Task: estimate the DFT-r2SCAN result for Cd1 Mg7 S5 Se3 [P3m1, no. 156].
Answer: volume 24 Å³/atom

Q: What does DFT-PBEsol give for Ag1 La1 O8 S1 Se1 [P3m1, no. 156] (remark: doubtful)?
A: The hole mass (harmonic mean over directions) is 4.215 m_e.

Q: What does PET-OMat-S (machine-learned potential) give for P3 Rh4 Sr1 [P4/mmm, no. 123]?
A: The energy of formation is -0.9 eV/atom.

Q: What does HSE06+BSE give for H4 Si1 [C2/c, no. 15] (at 2 GPa)?
A: The median energy of the optical transitions is 7.162 eV.